DFT results

Calculations on half-Heusler MgCuSb [F-43m, No. 216] (-1.5% equibiaxial strain in (001)) with DFT (PBEsol) yield a density of electronic states g(E) within roughly 0.2 eV on either side of the Fermi level of 0.142 states/eV per atom, a strain energy of 3.439 meV atom⁻¹ and a mean biaxial stress (tension positive) of -1.922 GPa.
Calculations on rhombohedral Ca1 F6 Li2 Mg1 [R3, No. 146] with SevenNet-l3i5 (machine-learned potential) (remark: without LO-TO splitting) yield a highest phonon wavenumber at q = 0 (without LO–TO splitting) of 433 1/cm.